{"formula": "bare Mo(110) surface", "case": "surface Mo atom (bonded to 10 Mo, and to O and C of the adsorbate; 0.1 Å above the adsorbate-free surface's top heavy atom; one of 3 alike) beside reacted tricarbonyl(2,3-dimethylbutadiene)ruthenium (split into C8H10O2Ru (on Mo) and CO (on Mo)), adsorbate coverage of 0.89 per nm²", "xc": "RPBE ΔSCF on r²SCAN+rVV10 geometries", "remark": "its lab check passed, but had no case like this; other products may be lower", "core-level Mo 3d5/2 binding energy (from the Fermi level, calibrated to one measured line) [eV]": 227.98, "core-level Mo 3d5/2 binding-energy shift (relative to the substrate's own line) [eV]": 0.09}